Computed values

crystal & system & theory & Ti-N distance (bond that the reaction forms) [Å] & Ti-N Mayer bond order (bond that the reaction forms) \\
\hline
reactant complex of the gas-phase ligand exchange Cu(iPr-amd) + TiCl4 → CuCl + Ti(iPr-amd)Cl3 & singlet; iPr-amd: N,N'-diisopropylacetamidinate & ωB97X-D3(BJ) & 3.86 & 0.08 \\